| Compound | Symmetry | System | Theory | Result | observed |
|---|---|---|---|---|---|
| Ba₄ZrTi₃B₈O₂₄ | R3̄c, rhombohedral | - | r2SCAN+rVV10 | density ρ 4.29 g/cc; signed distance to the hull of all other phases (positive above) 10 meV/atom; cohesive energy Ec 6.83 eV per atom | - |
| Y₃O₄ | C2/m, monoclinic | - | r2SCAN+rVV10 | density ρ 5.29 g/cc; signed distance to the hull of all other phases (positive above) 48 meV/atom; cohesive energy Ec 7.18 eV per atom | - |
| NiCu₂O₃ | P1̄, triclinic | - | r2SCAN+U | density ρ 6.49 g/cc; signed distance to the hull of all other phases (positive above) 32 meV/atom | - |
| Au₂MgS₂ | P1̄, triclinic | - | r2SCAN+rVV10 | density ρ 7.41 g/cc; signed distance to the hull of all other phases (positive above) 50 meV/atom; cohesive energy Ec 3.78 eV per atom | - |
| V₂Ba₂Se₅ | C2/m, monoclinic | - | r2SCAN | density ρ 4.90 g/cc; signed distance to the hull of all other phases (positive above) 131 meV/atom; cohesive energy Ec 4.38 eV per atom | - |
| FeHf₄C₃P₂ | P2₁/m, monoclinic | - | r2SCAN | density ρ 10.70 g/cc; signed distance to the hull of all other phases (positive above) 48 meV/atom; cohesive energy Ec 6.95 eV per atom; Fermi-level density of states 0.24 per eV per atom | - |
| Ga₂PdZnTe₅ | P1, triclinic | - | r2SCAN+rVV10 | density ρ 6.19 g/cc; signed distance to the hull of all other phases (positive above) 56 meV/atom; cohesive energy Ec 3.13 eV per atom; Fermi-level density of states 0.13 per eV per atom | - |
| W3Si4 | I4/mmm | - | r2SCAN | density ρ 11.46 g/cc; cohesive energy Ec 6.35 eV per atom; Fermi-level density of states 0.148 per eV per atom | - |
| Al₂Mn | P4/mmm, tetragonal | spin polarization neglected | r2SCAN | density ρ 3.90 g/cc; cohesive energy Ec 3.52 eV per atom; Fermi-level density of states 0.514 per eV per atom | - |
| GaSi3 | P-3m1 | no spin | r2SCAN | density ρ 3.20 g/cc; cohesive energy Ec 4.18 eV per atom; Fermi-level density of states 0.074 per eV per atom | - |
| La3MoS6 | Pnnm | - | r2SCAN+rVV10 | density ρ 5.14 g/cc; signed distance to the hull of all other phases (positive above) 65 meV/atom; cohesive energy Ec 5.78 eV per atom | - |
| Cu4PSe8 | P2/c | no spin | r2SCAN+rVV10 | density ρ 5.29 g/cc; cohesive energy Ec 3.32 eV per atom; Fermi-level density of states 0.511 per eV per atom | - |
| Pd₂Ni | Immm, orthorhombic | - | r2SCAN | density ρ 10.91 g/cc; cohesive energy Ec 4.27 eV per atom; Fermi-level density of states 0.79 per eV per atom | - |
| MgYLaO₄ | P2₁/m, monoclinic | - | r2SCAN | density ρ 5.37 g/cc; signed distance to the hull of all other phases (positive above) 46 meV/atom; cohesive energy Ec 6.52 eV per atom | - |
| HfTaMoSe6 | P3 | - | r2SCAN+rVV10 | density ρ 7.25 g/cc; signed distance to the hull of all other phases (positive above) 34 meV/atom; cohesive energy Ec 5.19 eV per atom; Fermi-level density of states 0.16 per eV per atom | - |
| SnTiSc₂O₆ | R3̄, rhombohedral | - | r2SCAN+rVV10 | density ρ 4.30 g/cc; signed distance to the hull of all other phases (positive above) 31 meV/atom; cohesive energy Ec 6.62 eV per atom | - |
| GaHF4 | R3c | - | r2SCAN+rVV10 | density ρ 3.97 g/cc; signed distance to the hull of all other phases (positive above) 38 meV/atom; cohesive energy Ec 3.97 eV per atom | - |
| CdBaPF | P6₃mc, hexagonal | - | r2SCAN | density ρ 5.12 g/cc; signed distance to the hull of all other phases (positive above) 93 meV/atom; cohesive energy Ec 3.80 eV per atom | - |
| Cr₁₈V₂Ta₇Ti₃ | R3m, rhombohedral | - | r2SCAN | density ρ 9.93 g/cc; signed distance to the hull of all other phases (positive above) 38 meV/atom; cohesive energy Ec 4.71 eV per atom; Fermi-level density of states 0.54 per eV per atom | - |
| InCoTeO₅ | P1, triclinic | - | r2SCAN+U+rVV10 | density ρ 6.40 g/cc; signed distance to the hull of all other phases (positive above) 86 meV/atom | - |
| In₂Co₂Si₃ | P3, trigonal | - | r2SCAN | density ρ 6.26 g/cc; signed distance to the hull of all other phases (positive above) 75 meV/atom; cohesive energy Ec 4.27 eV per atom; Fermi-level density of states 0.34 per eV per atom | - |
| Sn₂Tl₂Pm₇Ca₅N₄ | P2/m, monoclinic | - | r2SCAN | density ρ 6.60 g/cc; signed distance to the hull of all other phases (positive above) 5 meV/atom; Fermi-level density of states 0.24 per eV per atom | - |
| infinite-layer SrCuO2 | P4/mmm | - | r2SCAN+U+rVV10 | density ρ 5.83 g/cc; signed distance to the hull of all other phases (positive above) 0 meV/atom | SrCuO2 (Cmcm): density 5.32 g/cm³ (single crystal, X-ray density) |
| GeMo₂N₄ | Pmn2₁, orthorhombic | - | r2SCAN | density ρ 7.04 g/cc; signed distance to the hull of all other phases (positive above) 59 meV/atom; cohesive energy Ec 5.27 eV per atom; Fermi-level density of states 0.20 per eV per atom | - |
| Ga₃Co₂ | P4̄c2, tetragonal | - | r2SCAN | density ρ 8.05 g/cc; signed distance to the hull of all other phases (positive above) 189 meV/atom; cohesive energy Ec 3.60 eV per atom; Fermi-level density of states 0.55 per eV per atom | - |
| Bi2SO5 | Cc | - | r2SCAN+rVV10 | density ρ 7.89 g/cc; signed distance to the hull of all other phases (positive above) 16 meV/atom; cohesive energy Ec 4.27 eV per atom | - |
| SO | C2221 | - | r2SCAN+rVV10 | density ρ 2.42 g/cc; signed distance to the hull of all other phases (positive above) 138 meV/atom; cohesive energy Ec 3.62 eV per atom | - |
| Cu₂CTe₃ | P2₁/m, monoclinic | - | r2SCAN+rVV10 | density ρ 6.37 g/cc; signed distance to the hull of all other phases (positive above) 55 meV/atom; cohesive energy Ec 3.91 eV per atom; Fermi-level density of states 0.27 per eV per atom | - |
| potassium hexafluorophosphate | R3̄, rhombohedral | - | r2SCAN | density ρ 2.95 g/cc; signed distance to the hull of all other phases (positive above) -194 meV/atom; cohesive energy Ec 4.21 eV per atom | KPF6 (phase not stated): density 2.55 g/cm³ (298 K) |
| MoSn₃O₆ | Pc, monoclinic | - | r2SCAN+rVV10 | density ρ 5.84 g/cc; cohesive energy Ec 4.62 eV per atom | - |
| Sb₂TeSe₂ | R3m, rhombohedral | - | r2SCAN+rVV10 | density ρ 6.05 g/cc; signed distance to the hull of all other phases (positive above) 9 meV/atom; cohesive energy Ec 2.93 eV per atom | - |
| Mo₂GaMnCoLi₃O₈ | P2, monoclinic | - | r2SCAN+U | density ρ 5.53 g/cc | - |